DFT results

formula	system	functional	remark	average high-frequency dielectric constant ε_∞
Co-doped m-Hf0.5Zr0.5O2 (P21/c), 3.12 cat% Co, with 1.56% compensating O vacancies	unstressed, disorder represented by a single Zr16Hf15CoO63 quasirandom cell	PBEsol	not checked against measurements	5.15